Calculated properties

With OFR2, we obtain for Ca3GeN (Pm-3m, No. 221) an electronic DOS in a window of about ±0.4 eV centered on the Fermi energy of 0.675 states/eV per atom.

Calculations on the (001) InRbPo surface (Cmcm, No. 63) (film thickness 8.3 Å) with DFT-HSE06 yield a theoretical band gap of 1.0 eV.

With DFT-HSE06, we obtain for the (110) Cu2YLa surface (Fm-3m, No. 225) (film thickness 5.0 Å) an electronic DOS in a window of about ±0.2 eV centered on the Fermi energy of 0.814 states/eV per atom.

Calculations on sulfur on the selenium site (next to 3 Cu and 1 Ge) in orthorhombic copper germanium selenide (on 1 of 15 sublattice sites) with optB88-vdW yield an electronic DOS in a window of about ±0.4 eV centered on the Fermi energy of 0.201 states/eV per atom.

With DFT (LDA), we obtain for the (10-10) surface of kotulskite (palladium monotelluride) (film thickness 7.2 Å) an electron work function of 4.9 eV.

Calculations on the (010) surface of calcium thiosilicate (Ca2SiS4) (Fddd, No. 70) (film thickness 11.9 Å) with DFT-HSE06 yield an electron affinity χ of 2.9 eV.

With DFT-PBEsol, we obtain for the (110) BeMgSe2 surface (I-42d, No. 122) (film thickness 8.0 Å) an electron affinity χ of 3.1 eV.

Calculations on the (110) Ga2GeBi surface (I-42d, No. 122) (film thickness 10.6 Å) with DFT-r2SCAN yield an average nearest-neighbor distance of 2.502 Å, a slab thickness between the outermost nuclei of 9.405 Å and a shortest interatomic contact of 2.412 Å.

Calculations on Y8C4Bi (C2/m, No. 12) with MVS yield an electronic DOS in a window of about ±0.4 eV centered on the Fermi energy of 0.643 states/eV per atom.

With DFT-HSE06, we obtain for the (100) Cu3LaP2 surface (C2/m, No. 12) (film thickness 19.8 Å) a theoretical band gap of 0.0 eV.

Calculations on bismuth on the antimony site in enargite-type Cu3SbS4 (on 1 of 4 sublattice sites) with DFT-HSE06 (remark: doubtful: it includes the strain energy of another functional's geometry) yield a substitutional energy of 1.4 eV.

With DFT-HSE06, we obtain for the (100) surface of Ca4GeS5 (I4) (13.3 Å film) a theoretical smallest direct gap of 3.111 eV.